trigonal BaFeS2O8 (P-3, No. 147), neutral Cu interstitial (Cu_i), supercell size: 36 atoms, reference: pure elements
functional: GGA-PBEsol
ΔEf: 2.77 eV

Cs2OsCl4Br2 (I4/mmm), neutral Os vacancy, 36-atom cell, from the pure elements
functional: optB88-vdW
remark: doubtful: it includes the strain energy of another functional's geometry
ΔEf: 4.08 eV